{"formula": "orthorhombic Ca7 Ge1 N2 Sn2", "sg": "Cmmm, orthorhombic", "case": "neutral vacant Ca site (site 2 of 4), 24-atom cell, chemical potentials of the pure elements", "xc": "optB86b-vdW", "remark": "doubtful: it includes the strain energy of another functional's geometry", "defect formation energy [eV]": 2.75}
{"formula": "monoclinic Li2 Mn1 O6 Te1", "sg": "C2, monoclinic", "case": "neutral vacant Li site (6-fold site), 30-atom cell, chemical potentials of the pure elements", "xc": "r2SCAN+rVV10", "defect formation energy [eV]": 4.50}
{"formula": "tetragonal ordered In0.75Al0.25As", "sg": "I-42m, tetragonal", "case": "neutral As on the Al site, 40-atom cell, chemical potentials of the pure elements", "xc": "SevenNet-l3i5+D3(BJ) (machine-learned potential)", "defect formation energy [eV]": 1.73}
{"formula": "W2SeTe3", "sg": "P-6m2", "case": "neutral Se-on-Te antisite (site 2 of 3), 48-atom cell, from the pure elements", "xc": "rVV10", "defect formation energy [eV]": -0.71}
{"formula": "orthorhombic Ir2 Mo1 Ru4 W1", "sg": "Amm2, orthorhombic", "case": "neutral vacant Ir site, 32-atom cell, chemical potentials of the pure elements", "xc": "vdW-DF-cx", "remark": "doubtful: it includes the strain energy of another functional's geometry", "defect formation energy [eV]": 3.96}
{"formula": "rhombohedral C1 S4 Se3 Y8", "sg": "R-3m, rhombohedral", "case": "neutral vacant Se site, 32-atom cell, chemical potentials of the pure elements", "xc": "MS-B86bl", "remark": "doubtful: it includes the strain energy of another functional's geometry", "defect formation energy [eV]": 3.64}
{"formula": "rhombohedral Ag3 S1 Se3 Ta1", "sg": "R3m, rhombohedral", "case": "neutral vacant S site, 32-atom cell, chemical potentials of the pure elements", "xc": "GGA-PBEsol", "defect formation energy [eV]": 2.62}
{"formula": "tetragonal Ge3 La1 Ru1", "sg": "I4mm, tetragonal", "case": "neutral vacant Ge site (6-fold site), 25-atom cell, chemical potentials of the pure elements", "xc": "r2SCAN+D3(BJ)+SOC", "remark": "doubtful: it includes the strain energy of another functional's geometry", "defect formation energy [eV]": 2.60}